formula, space group, case, theory, remark, result
K3LaF6, No. 12, -, DFT-HSE06, -, calculated lowest direct bandgap 7.961 eV
NbOCl2Br, No. 5, "neutral missing oxygen atom, calculated in a cell of 30 atoms", rVV10, doubtful: the result may have an error that comes from the set-up or the analysis, average displacement of first-nearest-neighbor atoms away from the defect site 0.340 Å
CdHgSe2, No. 8, "(010) surface plane, 4.3 Å thick film", DFT-HSE06, -, IP 6.03 eV
BaSrPdAg, No. 216, "neutral missing silver atom, 32-atom supercell, elemental reference states", r2SCAN+SOC, -, formation energy 0.35 eV
SrZnO2, Pnma, "(100) surface, 5.8 Å film", DFT (LDA), doubtful: it includes the strain energy of another functional's geometry, surface formation energy 1.37 J m-2
Ba2PdCu3Sb4, No. 21, "tin substituting for antimony (site 2 of 3), substituted fraction x = 1/12", DFT-HSE06, -, density of states N(E) averaged over approximately EF ± 0.4 eV 0.321 states/eV per atom
Pd2CuAl4, No. 123, "indium substituting for aluminum, substituted fraction x = 1/16", vdW-DF-C09, doubtful: it includes the strain energy of another functional's geometry, energy of substitution 0.80 eV
elemental silicon, -, "(311) surface plane, slab thickness 16.4 Å, H-passivated", DFT (LDA), -, IP 4.88 eV
Ba2Zn3HgAl2Ge2, No. 5, -, DFT-PBEsol, -, average volume per atom 21.9 Å³ per atom
ScAlO3 perovskite, Pnma, "Hf substituting for Al, 1 in 8", HISS, "doubtful: differences from other cells or methods may come from unequal k-meshes, smearings or other settings", maximum local spin moment 0.200 Bohr magnetons
Y3Ag8, No. 12, -, DFT-PBEsol, -, ΔEf -0.25 eV/atom
Ru2IrNiAl4, No. 166, "neutral missing aluminum atom (14-fold site), 32-atom supercell, elemental reference states", DFT-PBEsol, -, formation energy 3.98 eV
RbTlIn2I3Cl, No. 6, -, DFT-PBEsol, -, calculated bandgap 1.70 eV
HgSe, -, sheet, DFT-HSE06, -, calculated widest gap in the density of states around EF 1.727 eV; calculated ε(lowest unoccupied) − ε(highest occupied) 1.727 eV
Mg6SSe5, No. 12, -, DFT-HSE06, doubtful, electron effective mass m* 0.29 m_e
Ca2Zn4InGa3, No. 115, "tin substituting for indium, substituted fraction x = 1/4", vdW-DF2, doubtful: it includes the strain energy of another functional's geometry, energy of substitution 0.19 eV
Ru3ZnSi2, No. 123, "(101) surface plane, 11.1 Å thick film", DFT-r2SCAN, -, average nearest-neighbor distance ⟨dNN⟩ 2.444 Å; geometric slab thickness excluding atomic radii 9.812 Å; minimum nearest-neighbour distance 2.357 Å
B2 RhGa, No. 221, -, vdW-DF2, -, density of states N(E) averaged over approximately EF ± 0.4 eV 0.430 states/eV per atom
Hf2Zr3N5, No. 139, -, r2SCAN+SOC, -, density of states N(E) averaged over approximately EF ± 0.4 eV 0.308 states/eV per atom
Ti5V3C4, No. 8, "neutral missing titanium atom (site 2 of 5), calculated in a cell of 36 atoms", MS-B86bl, -, density of states N(E) averaged over approximately EF ± 0.4 eV 0.743 states/eV per atom
La2Au3Al4Ge, No. 115, -, DFT-r2SCAN, -, density of states N(E) averaged over approximately EF ± 0.4 eV 0.378 states/eV per atom
Rb2KCu3As2, No. 166, -, PET-OMAD-S (machine-learned potential), -, ΔEf -0.22 eV/atom
ZrPt2Se4Te2, No. 8, "two-dimensional structure, N = 2 layers", r2SCAN+D3(BJ), doubtful, work function Φ 4.99 eV
Rh5NiIn6, No. 10, -, DFT-r2SCAN, -, ΔEf -0.44 eV/atom
Y3GeTe2, C2/m, "(010) surface, 6.3 Å film", DFT-PBEsol, -, surface formation energy 1.42 J m-2
Mg2SeTe, No. 160, "neutral missing tellurium atom, calculated in a cell of 52 atoms", HISS+SOC, -, calculated widest gap in the density of states around EF 2.320 eV; calculated ε(lowest unoccupied) − ε(highest occupied) 2.320 eV
Ga2SiS, I-42d, "(110) surface, 11.7 Å film", HISS, doubtful: it includes the strain energy of another functional's geometry, surface formation energy 0.80 J m-2
Ca4Rh4SnSi2GeN4, Pm, -, DFT-r2SCAN, -, ρ 5.462 g/cm³; average nearest-neighbor distance ⟨dNN⟩ 2.059 Å; lattice constant a 7.819 Å; cell length b 3.905 Å; c-axis lattice parameter 8.718 Å; conventional unit cell angle β 90.15 °
Hf2TaPt9, P4/mmm, "Mo substituting for Hf, 1 in 4", MACE-MPA-0 (machine-learned potential), -, energy of substitution 4.32 eV
ZnAl2SnN4, No. 6, "neutral missing tin atom, calculated in a cell of 32 atoms", DFT-r2SCAN, -, average displacement of first-nearest-neighbor atoms away from the defect site 0.114 Å; maximum displacement of a host atom from its unrelaxed position 0.249 Å
In2Ga2STe3, No. 160, "neutral antisite tellurium on the indium sublattice (next to 3 S and 3 Te), 32-atom supercell, elemental reference states", DFT-HSE06, doubtful: it includes the strain energy of another functional's geometry, formation energy 1.28 eV
Na5MoNO4, No. 63, "arsenic substituting for nitrogen, substituted fraction x = 1/4", DFT-HSE06, -, calculated widest gap in the density of states around EF 2.942 eV; calculated ε(lowest unoccupied) − ε(highest occupied) 2.942 eV